First-principles data

A B substitutional on Ga neighboring a Sc substitutional on Ga in gallium nitride (charge 0, Cs symmetry, local vibrational mode: the highest of 6) was studied in r2SCAN, where its isotope shift of the harmonic wavenumber (¹⁰B in place of ¹¹B at the defect's B) equals 20.4 cm-1.